Calculated properties

* interstitial H in amorphous InGaZnO4 (cooled at 270 K/ps), 168-atom sample no. 6, Fermi level at the conduction band minimum, against ½H2: HSE06 (remark: a learned potential made the glass; not checked against measurements; includes a lasting rearrangement of the glass) formation energy of a hydroxyl with two nearby trapped electrons at the most stable site in charge state -1 -0.41 eV
* oxygen vacancy in amorphous In–Ga–Zn–O (In:Ga:Zn = 3:2:1), sample #1 (174 atoms), Fermi level at the CBM, relative to ½O$_{2}$: HISS (remark: a learned potential made the glass; not checked against measurements) formation energy at the most stable site in charge state +2 2.85 eV, formation energy at the most stable site in charge state 0 2.74 eV
* an O vacancy in amorphous In-Ga oxide (In:Ga = 2:1), 180-atom sample no. 2, Fermi level at the conduction band minimum, against ½O2: r2SCAN (remark: a learned potential made the glass; not checked against measurements) formation energy at the most stable site in charge state +2 1.71 eV, formation energy at the most stable site in charge state 0 2.90 eV
* oxygen vacancy in amorphous In–Ga–Zn–O (In:Ga:Zn = 1:3:6), sample #3 (154 atoms), Fermi level at the CBM, relative to ½O$_{2}$: HSE06 (remark: a learned potential made the glass; not checked against measurements) formation energy at the most stable site in charge state +2 3.12 eV, formation energy at the most stable site in charge state 0 2.74 eV
* interstitial H in amorphous In-Ga-Zn oxide (In:Ga:Zn = 1:3:2), 168-atom sample no. 1, Fermi level at the conduction band minimum, against ½H2: r2SCAN (remark: a learned potential made the glass; not checked against measurements; includes a lasting rearrangement of the glass) formation energy of a hydroxyl with two nearby trapped electrons at the most stable site in charge state -1 0.22 eV
* H_i defect in amorphous In-Ga-Zn oxide, cation ratio In:Ga:Zn = 4:1:1, sample #4 (174 atoms), Fermi level at the CBM, relative to ½H$_{2}$: HISS (remark: a learned potential made the glass; not checked against measurements) formation energy at the most stable site in charge state +1 -1.32 eV, formation energy E$_{f}$ at the most favorable site for charge -1, with the -1 state restricted to the hydride 0.21 eV
* H_i defect in amorphous In-Ga-Zn oxide, cation ratio In:Ga:Zn = 1:2:1, sample #7 (171 atoms), Fermi level at the CBM, relative to ½H$_{2}$: HISS (remark: a learned potential made the glass; not checked against measurements; includes a lasting rearrangement of the glass) formation energy of a hydroxyl with two nearby trapped electrons at the most stable site in charge state -1 0.07 eV
* interstitial H in amorphous In-Ga-Zn oxide (In:Ga:Zn = 2:3:1), 174-atom sample no. 2, Fermi level at the conduction band minimum, against ½H2: HISS (remark: a learned potential made the glass; not checked against measurements; includes a lasting rearrangement of the glass) formation energy of a hydroxyl with two nearby trapped electrons at the most stable site in charge state -1 -0.28 eV
* an O vacancy in amorphous In-Ga-Zn oxide (In:Ga:Zn = 3:1:2), 168-atom sample no. 5, Fermi level at the conduction band minimum, against ½O2: DD-PBE0 (remark: a learned potential made the glass; not checked against measurements) formation energy at the most stable site in charge state +2 2.59 eV, formation energy at the most stable site in charge state 0 2.43 eV
* H_i defect in amorphous Ga-Zn oxide, cation ratio Ga:Zn = 1:2, sample #6 (156 atoms), Fermi level at the CBM, relative to ½H$_{2}$: HSE06 (remark: a learned potential made the glass; not checked against measurements; includes a lasting rearrangement of the glass) formation energy of a hydroxyl with two nearby trapped electrons at the most stable site in charge state -1 0.02 eV
* H_i defect in amorphous In-Ga-Zn oxide, cation ratio In:Ga:Zn = 5:1:6, sample #6 (162 atoms), Fermi level at the CBM, relative to ½H$_{2}$: DD-PBE0 (remark: a learned potential made the glass; not checked against measurements) formation energy at the most stable site in charge state +1 -0.61 eV, formation energy E$_{f}$ at the most favorable site for charge -1, with the -1 state restricted to the hydride 0.52 eV
* an O vacancy in amorphous In-Ga-Zn oxide (In:Ga:Zn = 10:1:1), 177-atom sample no. 3, Fermi level at the conduction band minimum, against ½O2: r2SCAN (remark: a learned potential made the glass; not checked against measurements) formation energy at the most stable site in charge state 0 2.58 eV
* a-In$_{2}$O$_{3}$ with interstitial H, sample #6 (180 atoms), Fermi level at the CBM, relative to ½H$_{2}$: HSE06 (relaxed in HSE06) (remark: a learned potential made the glass; not checked against measurements; includes a lasting rearrangement of the glass) formation energy of a hydroxyl with two nearby trapped electrons at the most stable site in charge state -1 0.52 eV
* H_i defect in amorphous In-Zn oxide, cation ratio In:Zn = 5:1, sample #5 (174 atoms), Fermi level at the CBM, relative to ½H$_{2}$: HISS (remark: a learned potential made the glass; not checked against measurements; includes a lasting rearrangement of the glass) formation energy of a hydroxyl with two nearby trapped electrons at the most stable site in charge state -1 -0.46 eV
* oxygen vacancy in amorphous In–Ga–Zn–O (In:Ga:Zn = 1:1:4), sample #5 (156 atoms), Fermi level at the CBM, relative to ½O$_{2}$: HISS (remark: a learned potential made the glass; not checked against measurements) formation energy at the most stable site in charge state 0 2.90 eV
* V_O in amorphous Ga-Zn-O (Ga:Zn = 1:5 at. ratio), sample #4 (150 atoms), Fermi level at the CBM, relative to ½O$_{2}$: DD-PBE0 (remark: a learned potential made the glass; not checked against measurements) formation energy at the most stable site in charge state +2 4.07 eV, formation energy at the most stable site in charge state 0 2.92 eV